First-principles data

formula, theory, remark, result
gas-phase reaction SnF4(OH2) → SnF4 + H2O, ωB97M(2)//PBE0-D3(BJ), not checked against measurements, bond dissociation energy at 298 K (as an enthalpy) 68.4 kJ mol⁻¹
the gas-phase reaction MoO2(OEt)2 → MoO2(OEt) + OEt, PBE0-D3(BJ), not checked against measurements, bond dissociation energy at 298 K (as an enthalpy) 390.5 kJ mol⁻¹; entropy of reaction at 298 K and 1 bar 201 J/(mol K)
gas-phase reaction SeCl(NCO) → SeCl + NCO, ωB97M-V//PBE0-D3(BJ), not checked against measurements, bond dissociation energy at 298 K (as an enthalpy) 237.8 kJ mol⁻¹; G(products) − G(reactants) at 298 K and 1 bar 199 kJ mol⁻¹; G(products) − G(reactants) at 500 K and 1 bar 171 kJ mol⁻¹; G(products) − G(reactants) at 700 K and 1 bar 143 kJ mol⁻¹
the gas-phase reaction TaF4Cl → TaF4 + Cl, ωB97M-V//PBE0-D3(BJ), -, bond dissociation energy at 298 K (as an enthalpy) 410.3 kJ mol⁻¹; G(products) − G(reactants) at 298 K and 1 bar 370 kJ mol⁻¹; G(products) − G(reactants) at 500 K and 1 bar 341 kJ mol⁻¹; G(products) − G(reactants) at 700 K and 1 bar 313 kJ mol⁻¹